First-principles data

CoCuSi$_2$, slab model of the (010) surface, ca. 12 Å thick, in the ordered crystal's own setting, outermost Cu sites occupied by Pd | DFT (LDA) | calculated electronic band gap: 0.00 eV
ordered Mg$_{0.75}$Zn$_{0.25}$O (P4/mmm), (110) face, thickness t = 6.3 Å | DFT-PBEsol | calculated electronic band gap: 2.34 eV
RbBiO$_2$ (C2/c), (001) face, thickness t = 12.6 Å | r2SCAN+D3(BJ) | calculated electronic band gap: 2.30 eV
Sb$_2$STe$_2$ (R3m) | HSE03 (remark: doubtful: the k-points may have missed a band edge, or a crossing of bands) | calculated electronic band gap: 0.56 eV
SnSi$_2$Ge$_3$ (I$\bar{4}$m2), (100) face, hydrogen-terminated film, 6.1 Å thick | DFT (LDA) | calculated electronic band gap: 1.08 eV
InGaSSe (R3m), ultrathin sheet, 3 monolayers | LDA (VWN) | calculated electronic band gap: 0.77 eV
WMoS3Se (Cm), sheet, 1 layer | HSE06@PBE | calculated electronic band gap: 2.15 eV
ordered Ge$_{0.75}$Si$_{0.25}$ (P3m1), (11$\bar{2}$0) face, hydrogen-terminated film, 7.9 Å thick | hybrid DFT (HSE06) | calculated electronic band gap: 2.10 eV